Simulation summary

When Ba2MgS2Br2 in I4/mmm (+2% biaxial strain in the (100) plane, other dimensions held) is calculated with WC, the calculated band gap is 2.3 eV.
When TaNiSi in F-43m, #216 (+2% biaxial strain in (001), no Poisson relaxation) is calculated with HSE06, the calculated band gap is 0.0 eV.
We ran r2SCAN+D3(BJ) on SeS in P1, #1 ((010)-plane biaxial strain: +3%) (remark: doubtful: it relaxed to a cell whose proportions differ from the given one's by over 8%) and found that its calculated band gap is 1.3 eV.
When TlScTe2 in R3m, #160 is calculated with r2SCAN+rVV10, the calculated band gap is 0.2 eV.
We ran GW (G0W0 from r2SCAN) on CO2 in R-3m (at 3 GPa) and found that its calculated band gap is 10.7 eV.
When Ba4CaO5 in I4/m is calculated with PBEsol, the calculated band gap is 2.0 eV.
We ran DD-PBE0 on AlGaTe5 in I-4, #82 and found that its calculated band gap is 1.7 eV.
We ran DD-RSH-CAM on K2ScH5 in P4/mmm, #123 and found that its calculated band gap is 5.9 eV.